Computed values

* Cr4TaTi in F-43m, point defect Ti_{Cr} (q = 0), relative to the pure elements, supercell of 24 atoms: DFT (r2SCAN) formation energy 0.1 eV
* RhMnNi2Se8 in C2/m: DFT (PBEsol) (remark: not the ground state; doubtful: it includes the strain energy of another functional's geometry) formation energy -0.3 eV/atom
* Co5CuTi6 in Immm: DFT (r2SCAN) lowest optical phonon at the zone centre (negative if imaginary) 88.25 cm⁻¹
* ruthenium(III) bromide in P63/mcm, point defect V_{Br} (q = 0), supercell of 24 atoms, under ruthenium-rich conditions: hybrid DFT (HSE06) (remark: doubtful: it includes the strain energy of another functional's geometry) formation energy 0.8 eV
* CuSbSe in Pnma: MACE-MPA-0 (machine-learned potential) shear modulus (Hill average) 14.03 GPa, Young's modulus (Hill average) 38.37 GPa, Poisson's ratio (Hill average) 0.368, longitudinal speed of sound in a polycrystal 3.436 km/s, transverse speed of sound in a polycrystal 1.571 km/s, elastic Debye temperature 178.6 K
* fergusonite lutetium niobate(010) surface in C2/c, thickness t = 10.8 Å: DFT (r2SCAN) surface energy 1.4 J/m2
* La2ScPt4Ga3 in P-4m2, neutral Sc-on-Pt antisite (site 2 of 3), 30-atom cell, from the pure elements: hybrid DFT (HSE06) (remark: doubtful: it includes the strain energy of another functional's geometry) formation energy 1.0 eV
* B2 VRu in Pm-3m: DFT-LDA density of states within about 0.4 eV of the Fermi level 1.580 states/eV per atom